DFT results

HSE06+D3 predicts that PdGa8Ge3Br32 in C2/m has a ΔH$_{f}$ of -0.80 eV per atom.

r2SCAN+rVV10 gives Ba$_{4}$Sb$_{2}$O in I4mm, No. 107 a ΔH$_{f}$ of -1.81 eV per atom.

r²SCAN predicts that Y2AuS in Cmcm has a ΔH$_{f}$ of -1.60 eV per atom.

r²SCAN gives Ir$_{2}$LaGe$_{2}$ in P4/nmm, No. 129 a ΔH$_{f}$ of -0.87 eV per atom.

r2SCAN+rVV10 predicts that Zr$_{3}$GeO$_{8}$ in I$\bar{4}$2m, No. 121 has a ΔH$_{f}$ of -3.34 eV per atom.

r²SCAN gives Al$_{2}$Mo$_{3}$Nb$_{3}$ in Pmm2, No. 25 (spin polarisation off) a ΔH$_{f}$ of -0.25 eV per atom.

r2SCAN+rVV10 predicts that SnGa$_{4}$O$_{8}$ in C2/m, No. 12 has a ΔH$_{f}$ of -2.09 eV per atom.

r2SCAN+U gives Li16Fe8CrB7O32 in P1 a ΔH$_{f}$ of -2.20 eV per atom.